DFT results

When a substitutional Y impurity at the Zr site in ZrNiGa [P-62m] (1/9 substitution) is calculated with DFT-r2SCAN, the unit-cell edge length a is 6.912 Å, the length of lattice vector c is 3.425 Å, the average distance from the impurity site to the 11 nearest atoms is 2.928 Å and the atomic volume change ΔΩ/Ω0 is 1.321 %.